Calculated properties

optB86b-vdW predicts that LiBaB$_9$O$_{15}$ (R-3c) has a formation energy per atom of -2.64 eV/atom.
DFT-HSE06 predicts that tolbachite (CuCl$_2$) (C2/m) has a formation energy per atom of -0.74 eV/atom. Experiment gives it a formation enthalpy of -52.3 kcal/mol, or -0.756 eV/atom (298 K).
RPBE predicts that zinc-blende AlAs (F-43m) has a formation energy per atom of -0.46 eV/atom. Experimentally, it has a formation enthalpy of -116.3 kJ/mol (298.15 K).
MS2 gives mullite-type Bi$_2$Ga$_4$O$_9$ a formation energy per atom of -1.67 eV/atom.
DFT-r2SCAN predicts that CsAg$_5$Te$_3$ (P4$_2$/mnm) has a formation energy per atom of -0.37 eV/atom.
PBE0 predicts that LiCaAlF6 (P-31c) has a formation energy per atom of -3.75 eV/atom.
r²SCAN0 predicts that YNiAl (P-62m) has a formation energy per atom of -0.55 eV/atom.
DFT-PBE predicts that Ta$_4$AlC$_3$ (P6$_3$/mmc) has a formation energy per atom of -0.52 eV/atom.